Simulation summary

At the Meep, on r²SCAN+rVV10 with the gap of HSE06 level, In₂MgSe₂Te₂ in C2 shows a wire-grid polarisation extinction ratio for 248 nm light of 48.2 dB and a wire-grid polarizer transmittance at 248 nm of 39 %. At the Meep, on r²SCAN with the gap of HSE06 level, BaNPSr₂ in P6₃/mmc shows a wire-grid polarisation extinction ratio for 248 nm light of 30.8 dB and a wire-grid polarizer transmittance at 248 nm of 45 %.